TaC (space group Fm-3m), interstitial Pd | PBEsol on r²SCAN geometries (remark: not checked against measurements; it pushes an atom of C off its site) | solution energy (against bulk Pd): 8.39 eV
cubic ceria, Pb incorporated on the Ce sublattice | HSE06 | highest stable charge: 4 e | lowest stable charge: -2 e